Computed values

HfSnTaSe6 (space group R3) by revTPSS (remark: doubtful: it includes the strain energy of another functional's geometry) → ΔE_mix vs. R3̄ Hf₂TaSe₆ and R3̄ Sn₂TaSe₆ 12.94 meV atom⁻¹